Calculated properties

At the HSE06+D3(BJ) level, an S vacancy with added N near the interface of amorphous HfO₂ on monolayer MoS₂ (z = 1.5 Å into the MoS₂ monolayer, with z = 0 at interface 1) (remark: one site in one model; this method missed its lab check) shows an ε(+1/0) − E_VBM (monolayer MoS₂) of 0.30 eV and an ε(0/-1) − E_VBM (monolayer MoS₂) of 0.90 eV.
According to TASK, an O vacancy with added N near the interface of amorphous Al₂O₃ on monolayer MoS₂ (a-Al₂O₃ side of interface 1, d = 1.5 Å) (remark: one site in one model; the same calculation in HSE06 missed its lab check) has an ε(0/-1) − E_VBM (monolayer MoS₂) of 1.76 eV.